Relaxed structures from a DFT study of one HF molecule on free-standing monolayer 1H-MoS2 with two S vacancies, one in each face and as close as they can be

They can include metastable forms, forms that only their symmetry keeps from distorting, and reference structures, such as a clean host or a free molecule. Many lattices were held, and may come from another functional. Learned potentials proposed many of the starting structures, and made any amorphous part.

A sheet (1 F, 1 H, 27 Mo and 52 S atoms), relaxed in r2SCAN+rVV10:
81
Lattice="14.2902 8.2505 0 -14.2902 8.2505 0 0 0 17" pbc="T T F"
S -1.543 2.629 5.939
S 1.538 2.63 5.937
S -6.359 5.5 5.94
S -3.166 5.465 5.939
S -0.001 5.457 5.942
S 3.163 5.466 5.938
S 6.355 5.501 5.939
S 9.556 5.517 5.94
S -4.764 8.246 5.941
S -1.587 8.239 5.94
S 1.586 8.239 5.942
S 4.76 8.248 5.944
S -11.238 8.265 5.938
S -7.971 8.254 5.937
S 7.968 8.255 5.938
S 11.236 8.266 5.938
S -9.54 10.991 5.936
S -6.346 11.001 5.938
S -3.155 11.021 5.936
S 0.001 11.01 5.94
S 3.15 11.022 5.943
S 6.342 11.002 5.941
S 9.536 10.991 5.938
S -1.515 13.847 5.935
S 1.511 13.845 5.942
S 4.73 13.766 5.943
Mo -3.156 3.619 7.495
Mo -0.002 3.596 7.494
Mo 3.152 3.619 7.493
Mo -11.169 6.449 7.495
Mo -7.959 6.422 7.495
Mo -4.758 6.402 7.495
Mo -1.585 6.392 7.495
Mo 1.582 6.391 7.496
Mo 4.755 6.402 7.495
Mo 7.956 6.422 7.494
Mo 11.167 6.447 7.492
Mo -12.869 9.067 7.491
Mo 12.866 9.066 7.492
Mo -9.574 9.168 7.493
Mo -6.364 9.164 7.493
Mo -3.17 9.174 7.494
Mo -0.001 9.165 7.497
Mo 3.167 9.174 7.498
Mo 6.361 9.164 7.496
Mo 9.572 9.167 7.494
Mo -7.942 11.913 7.493
Mo -4.749 11.928 7.492
Mo 4.745 11.928 7.497
Mo 7.939 11.913 7.495
Mo -1.562 11.953 7.492
Mo 1.558 11.953 7.5
Mo -0.005 14.86 7.488
S -1.542 2.626 9.049
S 1.539 2.626 9.048
S -9.56 5.518 9.048
S -0.002 5.455 9.048
S 6.356 5.5 9.049
S 9.558 5.517 9.045
S -4.764 8.248 9.047
S 4.762 8.246 9.049
S -11.238 8.269 9.048
S 11.238 8.265 9.048
S -6.346 11.002 9.048
S -3.155 11.022 9.049
S -1.515 13.848 9.045
S -6.359 5.501 9.05
S -3.166 5.465 9.051
S 3.163 5.463 9.051
S -1.59 8.238 9.05
S 1.585 8.238 9.052
S -7.971 8.255 9.05
S 7.97 8.254 9.051
S -9.54 10.991 9.05
S -0.005 11.01 9.053
S 3.152 11.021 9.054
S 6.344 11.001 9.051
S 9.537 10.99 9.052
S 1.509 13.856 9.052
H 0.518 15.523 10.648
F 0.142 16.272 11.065

A sheet (1 F, 1 H, 27 Mo and 52 S atoms, net moment 2 μB), relaxed in r2SCAN+rVV10:
81
Lattice="14.2902 8.2505 0 -14.2902 8.2505 0 0 0 17" pbc="T T F"
S -1.574 2.726 6.926
S 1.574 2.728 6.924
S 4.762 2.749 6.949
S 11.141 8.25 6.926
S -11.141 8.25 6.924
S 0 11.003 6.949
S -1.575 13.774 6.925
S 1.575 13.774 6.925
S -4.761 2.749 6.95
S -9.537 5.507 6.955
S -6.353 5.502 6.959
S -3.173 5.493 6.957
S 0 5.488 6.955
S 3.174 5.494 6.956
S 6.353 5.503 6.959
S 9.538 5.507 6.955
S -1.589 8.248 6.96
S 1.589 8.248 6.96
S -7.946 8.252 6.956
S -4.763 8.251 6.964
S 4.763 8.251 6.964
S 7.946 8.252 6.957
S -6.348 11.001 6.959
S -3.17 11.006 6.956
S 3.171 11.006 6.957
S 6.349 11.001 6.96
F 0 0 7.169
Mo -1.541 0.889 8.457
Mo 1.542 0.89 8.456
Mo -3.16 3.646 8.501
Mo 0 3.634 8.501
Mo 3.16 3.646 8.5
Mo -6.349 3.666 8.514
Mo 6.349 3.666 8.513
Mo -11.143 6.434 8.501
Mo -7.948 6.42 8.515
Mo -4.761 6.411 8.519
Mo -1.585 6.408 8.515
Mo 1.585 6.407 8.515
Mo 4.761 6.411 8.519
Mo 7.949 6.42 8.515
Mo 11.143 6.433 8.501
Mo -9.552 9.164 8.5
Mo -6.358 9.168 8.519
Mo -3.171 9.173 8.519
Mo 0 9.17 8.514
Mo 3.172 9.173 8.519
Mo 6.358 9.168 8.519
Mo 9.553 9.164 8.501
Mo -4.756 11.924 8.515
Mo -1.578 11.942 8.5
Mo 1.578 11.942 8.5
Mo 4.756 11.925 8.515
Mo 0 14.721 8.456
H 14.282 8.252 9.412
S -1.564 2.67 10.048
S 1.565 2.671 10.048
S -11.195 8.271 10.047
S 11.195 8.269 10.049
S -1.531 13.81 10.048
S 1.531 13.811 10.048
S -4.749 2.742 10.064
S 4.75 2.742 10.062
S -9.55 5.515 10.067
S -6.355 5.5 10.074
S -3.167 5.477 10.07
S 0 5.473 10.067
S 3.168 5.477 10.07
S 6.356 5.499 10.074
S 9.551 5.514 10.067
S -1.585 8.248 10.075
S 1.585 8.248 10.075
S -7.963 8.256 10.069
S -4.763 8.251 10.075
S 4.763 8.251 10.076
S 7.963 8.255 10.07
S -6.35 11.005 10.074
S -3.159 11.02 10.07
S 0 11.018 10.063
S 3.159 11.02 10.07
S 6.35 11.005 10.075

A sheet (1 F, 1 H, 27 Mo and 52 S atoms), relaxed in r2SCAN+rVV10:
81
Lattice="14.2902 8.2505 0 -14.2902 8.2505 0 0 0 17" pbc="T T F"
S -1.537 2.639 6.026
S 1.545 2.638 6.026
S -4.748 2.747 6.024
S 4.756 2.746 6.025
S -9.556 5.522 6.03
S -6.354 5.507 6.026
S -3.161 5.472 6.025
S 0.004 5.464 6.03
S 3.17 5.472 6.025
S 6.363 5.506 6.026
S 9.566 5.523 6.028
S -1.583 8.245 6.026
S 1.592 8.245 6.026
S -11.233 8.27 6.026
S -7.966 8.26 6.026
S -4.759 8.253 6.029
S 4.768 8.253 6.028
S 7.975 8.26 6.024
S 11.243 8.27 6.025
S -6.34 11.008 6.026
S -3.15 11.027 6.025
S 0.005 11.016 6.024
S 3.158 11.027 6.025
S 6.349 11.008 6.026
S -1.507 13.852 6.025
S 1.517 13.851 6.026
Mo -1.423 0.828 7.582
Mo 1.433 0.827 7.583
Mo -3.15 3.627 7.581
Mo 0.004 3.604 7.582
Mo 3.159 3.627 7.582
Mo -6.345 3.669 7.581
Mo 6.354 3.668 7.581
Mo -7.954 6.427 7.582
Mo -4.753 6.409 7.582
Mo -1.58 6.399 7.582
Mo 1.589 6.399 7.582
Mo 4.763 6.409 7.581
Mo 7.964 6.427 7.581
Mo -11.167 6.452 7.582
Mo 11.177 6.453 7.581
Mo -9.57 9.173 7.582
Mo -6.359 9.171 7.582
Mo -3.164 9.18 7.581
Mo 0.004 9.172 7.581
Mo 3.174 9.18 7.581
Mo 6.368 9.17 7.581
Mo 9.579 9.173 7.58
Mo -4.742 11.934 7.581
Mo 4.752 11.933 7.582
Mo -1.557 11.96 7.58
Mo 1.566 11.96 7.581
Mo 0.006 14.854 7.582
S -1.54 2.639 9.137
S 1.548 2.639 9.138
S -4.747 2.746 9.138
S 4.757 2.746 9.138
S -9.556 5.522 9.135
S -6.354 5.506 9.137
S -3.161 5.472 9.138
S 0.004 5.464 9.135
S 3.171 5.472 9.138
S 6.363 5.506 9.136
S 9.566 5.523 9.134
S -1.583 8.246 9.137
S 1.592 8.246 9.137
S -11.231 8.271 9.138
S -7.966 8.261 9.138
S -4.759 8.253 9.134
S 4.768 8.253 9.134
S 7.976 8.26 9.137
S 11.239 8.272 9.136
S -6.34 11.008 9.136
S -3.149 11.028 9.137
S 0.004 11.017 9.138
S 3.158 11.027 9.138
S 6.349 11.007 9.137
S -1.507 13.848 9.136
S 1.516 13.848 9.137
H -14.282 8.252 10.034
F -0.047 16.469 10.976

A sheet (1 F, 1 H, 27 Mo and 52 S atoms), relaxed in r2SCAN+rVV10:
81
Lattice="14.2902 8.2505 0 -14.2902 8.2505 0 0 0 17" pbc="T T F"
S -1.548 2.639 5.949
S 1.534 2.64 5.947
S -4.757 2.748 5.949
S 3.161 5.473 5.948
S 1.582 8.247 5.949
S 7.968 8.261 5.95
S 11.235 8.273 5.95
S -3.159 11.03 5.95
S -0.005 11.018 5.947
S 3.15 11.028 5.949
S -1.515 13.855 5.949
S 4.748 2.746 5.951
S -9.565 5.523 5.955
S -6.364 5.509 5.953
S -3.172 5.475 5.95
S -0.007 5.468 5.951
S 6.355 5.507 5.952
S 9.557 5.524 5.954
S -1.593 8.248 5.95
S -11.242 8.271 5.954
S -7.978 8.263 5.955
S -4.77 8.256 5.955
S 4.759 8.254 5.952
S -6.349 11.009 5.953
S 6.341 11.009 5.951
S 1.506 13.852 5.95
Mo -1.425 0.827 7.503
Mo 1.411 0.826 7.498
Mo -3.16 3.629 7.506
Mo -0.007 3.608 7.503
Mo 3.15 3.628 7.504
Mo -6.354 3.67 7.507
Mo 6.345 3.671 7.508
Mo -7.965 6.429 7.509
Mo -4.763 6.411 7.508
Mo -1.59 6.402 7.505
Mo 1.579 6.4 7.504
Mo 4.753 6.41 7.505
Mo 7.955 6.429 7.506
Mo 11.168 6.455 7.506
Mo -9.58 9.177 7.512
Mo -6.369 9.173 7.51
Mo -3.174 9.183 7.506
Mo -0.005 9.174 7.505
Mo 3.165 9.181 7.505
Mo 6.359 9.171 7.505
Mo 9.571 9.175 7.506
Mo -4.751 11.936 7.507
Mo 4.742 11.934 7.506
Mo -1.565 11.962 7.505
Mo 1.556 11.959 7.505
Mo 3.114 14.7 7.507
Mo -0.004 14.863 7.502
S -1.545 2.637 9.059
S 1.532 2.64 9.056
S -4.756 2.747 9.063
S 4.746 2.751 9.065
S -6.363 5.508 9.063
S -3.17 5.474 9.062
S -0.006 5.467 9.057
S 3.159 5.473 9.06
S 6.354 5.51 9.062
S 9.558 5.526 9.059
S -1.592 8.248 9.061
S 1.582 8.246 9.059
S -11.252 8.268 9.063
S -7.976 8.262 9.066
S -4.767 8.255 9.061
S 4.759 8.254 9.058
S 7.968 8.262 9.062
S 11.239 8.274 9.06
S -6.348 11.011 9.064
S -3.156 11.031 9.062
S -0.005 11.018 9.062
S 3.148 11.027 9.062
S 6.34 11.008 9.061
S 1.503 13.849 9.059
S 4.724 13.771 9.061
S -1.512 13.856 9.06
H -13.178 8.305 10.661
F -14.02 8.189 11.053
